First-principles data

formula & system & theory & remark & result \\
\hline
gaseous BMe(OiPr) & name: isopropoxo(methyl)boron & PBE0-D3(BJ)//ωB97X-D3(BJ) & not checked against measurements & vertical ionization energy 7.25 eV; adiabatic ionization potential 5.51 eV; EA_ad 0.01 eV; negative-ion vertical detachment energy 0.29 eV \\
gaseous WCpH2 & name: (cyclopentadienyl)dihydridotungsten & r2SCAN-D4//ωB97X-D3(BJ) & not checked against measurements; a ground state's spin is unsure & vertical ionization energy 7.40 eV; adiabatic ionization potential 6.73 eV; electron affinity (vertical) 0.83 eV; EA_ad 0.85 eV \\
gaseous GeCl3(NEt2) & name: trichloro(diethylamino)germane & r2SCAN-D4//ωB97X-D3(BJ) & not checked against measurements & vertical ionization energy 8.60 eV; EA_ad 1.54 eV; negative-ion vertical detachment energy 3.06 eV \\
gaseous MnI(CO)2 & name: dicarbonyliodomanganese & r2SCAN-D4//ωB97X-D3(BJ) & not checked against measurements & vertical ionization energy 7.68 eV; adiabatic ionization potential 7.43 eV; EA_ad 2.18 eV \\
gaseous TiF4(NMe3) & name: tetrafluoro(trimethylamine)titanium & r2SCAN-D4//ωB97X-D3(BJ) & not checked against measurements & vertical ionization energy 10.19 eV; AIE (cation is a loosely bound fragment complex) 8.26 eV; electron affinity (vertical) 0.28 eV; EA_ad 0.64 eV; negative-ion vertical detachment energy 1.34 eV \\
gaseous SbClBr & name: bromochloroantimony & ωB97M-V//ωB97X-D3(BJ) & not checked against measurements & vertical ionization energy 8.33 eV; adiabatic ionization potential 8.24 eV; electron affinity (vertical) 1.72 eV \\
gaseous AlMe2(vinyl) & name: dimethyl(vinyl)aluminium & r2SCAN-D4//ωB97X-D3(BJ) & not checked against measurements & vertical ionization energy 9.30 eV; adiabatic ionization potential 8.58 eV \\
gaseous TaOI2 & name: diiodooxotantalum & PBE0-D3(BJ)//ωB97X-D3(BJ) & not checked against measurements & vertical ionization energy 8.53 eV; adiabatic ionization potential 8.15 eV \\
gaseous W(CO)4(PH3) & name: tetracarbonyl(phosphine)tungsten & ωB97M-V//ωB97X-D3(BJ) & not checked against measurements & vertical ionization energy 7.57 eV; electron affinity (vertical) 1.49 eV; EA_ad 1.69 eV; negative-ion vertical detachment energy 2.02 eV \\
gaseous IrF4 & name: iridium tetrafluoride & PBE0-D3(BJ)//ωB97X-D3(BJ) & not checked against measurements & vertical ionization energy 12.33 eV; electron affinity (vertical) 3.78 eV; EA_ad 4.08 eV; negative-ion vertical detachment energy 4.43 eV \\
gaseous TiCl(OMe)2 & name: chlorodimethoxotitanium & B2GP-PLYP-D3(BJ)//ωB97X-D3(BJ) & not checked against measurements & vertical ionization energy 7.38 eV; adiabatic ionization potential 7.16 eV; electron affinity (vertical) 0.27 eV \\
gaseous LaHCl2 & name: dichlorohydridolanthanum & ωB97M-V//ωB97X-D3(BJ) & not checked against measurements & vertical ionization energy 9.61 eV; adiabatic ionization potential 8.80 eV; electron affinity (vertical) 1.06 eV; EA_ad 1.15 eV; negative-ion vertical detachment energy 1.26 eV \\
gaseous Te(SMe)2 & name: bis(methanethiolato)tellurium & PBE0-D3(BJ)//ωB97X-D3(BJ) & not checked against measurements & vertical ionization energy 8.11 eV; adiabatic ionization potential 7.76 eV; EA_ad 1.10 eV; negative-ion vertical detachment energy 2.24 eV \\
gaseous Si(O)H & name: hydridooxosilicon & r2SCAN-D4//ωB97X-D3(BJ) & not checked against measurements & vertical ionization energy 9.88 eV; adiabatic ionization energy (rearranged cation) 6.63 eV; electron affinity (vertical) 1.54 eV; EA_ad 1.80 eV; negative-ion vertical detachment energy 1.90 eV \\
gaseous RhO2 & name: rhodium dioxide & PBE0-D3(BJ)//ωB97X-D3(BJ) & not checked against measurements; the double hybrid and the other functionals disagree & vertical ionization energy 9.96 eV; adiabatic ionization potential 9.95 eV; negative-ion vertical detachment energy 2.64 eV \\
gaseous GeCl2(NCMe) & name: (acetonitrile)dichlorogermanium & ωB97M-V//ωB97X-D3(BJ) & not checked against measurements & vertical ionization energy 9.22 eV; adiabatic ionization potential 8.43 eV; adiabatic electron affinity EA_ad (anion fragments into a weakly bound complex) 1.47 eV; E(neutral) − E(anion) at the optimised anion geometry (weakly bound fragments) 2.13 eV \\
gaseous BCl2(OPh) & name: dichloro(phenoxy)borane & PBE0-D3(BJ)//ωB97X-D3(BJ) & not checked against measurements & vertical ionization energy 9.16 eV; adiabatic ionization potential 8.68 eV; EA_ad 0.24 eV; negative-ion vertical detachment energy 1.74 eV \\
gaseous PtI4 & name: platinum tetraiodide & ωB97M-V//ωB97X-D3(BJ) & not checked against measurements; includes a large, rough spin-orbit shift & vertical ionization energy 8.53 eV \\
gaseous PHBr & name: bromohydridophosphorus & ωB97M-V//ωB97X-D3(BJ) & not checked against measurements & vertical ionization energy 8.96 eV; adiabatic ionization potential 8.84 eV; electron affinity (vertical) 1.44 eV; EA_ad 1.59 eV; negative-ion vertical detachment energy 1.68 eV \\
gaseous Si(OH)3(OEt) & name: ethoxytrihydroxysilane & ωB97M-V//ωB97X-D3(BJ) & not checked against measurements & vertical ionization energy 10.65 eV; adiabatic ionization potential 9.69 eV \\
gaseous OtBu & name: tert-butoxyl radical & ωB97M-V//ωB97X-D3(BJ) & not checked against measurements & vertical ionization energy 9.79 eV; adiabatic ionization energy (rearranged cation) 5.83 eV; electron affinity (vertical) 1.54 eV; negative-ion vertical detachment energy 1.92 eV \\
gaseous CoF2Cl & name: chlorodifluorocobalt & ωB97M-V//ωB97X-D3(BJ) & not checked against measurements & vertical ionization energy 12.26 eV; electron affinity (vertical) 3.71 eV; EA_ad 4.15 eV \\
gaseous NbF4(NCO) & name: tetrafluoro(isocyanato)niobium & PBE0-D3(BJ)//ωB97X-D3(BJ) & not checked against measurements & vertical ionization energy 12.17 eV; adiabatic ionization potential 10.75 eV; electron affinity (vertical) 1.63 eV; EA_ad 2.28 eV; negative-ion vertical detachment energy 2.94 eV \\
gaseous AlMe2Cl & name: chlorodimethylaluminium (DMAC) & B2GP-PLYP-D3(BJ)//ωB97X-D3(BJ) & - & vertical ionization energy 10.14 eV; adiabatic ionization potential 9.45 eV \\
gaseous SH(OEt) & name: ethoxohydridosulfur & ωB97M-V//ωB97X-D3(BJ) & not checked against measurements & vertical ionization energy 9.43 eV; adiabatic ionization potential 8.65 eV; EA_ad 0.23 eV \\
gaseous AlH2(SiH3) & name: dihydrido(silyl)aluminium & CCSD(T)//ωB97X-D3(BJ) & not checked against measurements & vertical ionization energy 9.89 eV; adiabatic ionization potential 8.92 eV; electron affinity (vertical) 0.54 eV; EA_ad 0.82 eV; negative-ion vertical detachment energy 1.40 eV \\
gaseous PH2(NHMe) & name: (methylamino)phosphine & ωB97M-V//ωB97X-D3(BJ) & not checked against measurements & vertical ionization energy 9.34 eV; adiabatic ionization potential 8.22 eV \\
gaseous AuF2 & name: gold difluoride & CCSD(T)//ωB97X-D3(BJ) & not checked against measurements; not a one-electron transition, so may not be a spectrum's first strong band & vertical ionization energy 12.21 eV \\
gaseous AlCl2(NiPr2) & name: dichloro(diisopropylamido)aluminium & r2SCAN-D4//ωB97X-D3(BJ) & this method's mean absolute error is over its lab check's limit & vertical ionization energy 8.18 eV \\
gaseous TaOF3 & name: trifluorooxotantalum & ωB97M-V//ωB97X-D3(BJ) & not checked against measurements & vertical ionization energy 12.70 eV; adiabatic ionization potential 11.81 eV; EA_ad 0.96 eV; negative-ion vertical detachment energy 2.34 eV \\
gaseous Mo(cod)(CO)2 & name: dicarbonyl(1,5-cyclooctadiene)molybdenum & PBE0-D3(BJ)//ωB97X-D3(BJ) & not checked against measurements & vertical ionization energy 6.56 eV; adiabatic ionization potential 6.36 eV; electron affinity (vertical) 0.87 eV; EA_ad 1.12 eV; negative-ion vertical detachment energy 1.45 eV \\
gaseous HfCl4(OH2) & name: aquatetrachlorohafnium & r2SCAN-D4//ωB97X-D3(BJ) & not checked against measurements & vertical ionization energy 10.54 eV; adiabatic ionization potential 9.97 eV; electron affinity (vertical) 0.49 eV; EA_ad 0.91 eV; negative-ion vertical detachment energy 1.98 eV \\